Calculated properties

According to PET-MAD, on structures that it relaxed and DFT didn't, a (010) slab of TiHfBC (Cmcm, #63) (remark: on the Ti side of (010), with the saddle 0.44 eV below the gas) has a barrier to splitting gaseous NH3 by a learned potential, which relaxed the structures of 0.00 eV.

At the PET-MAD, on structures that it relaxed and DFT didn't level, a (101̄0) slab of Sc₂AsS (P6₃/mmc, #194) (remark: on (10−10), with the saddle 0.31 eV below the gas) shows a barrier to splitting gaseous NH3 by a learned potential, which relaxed the structures of 0.00 eV.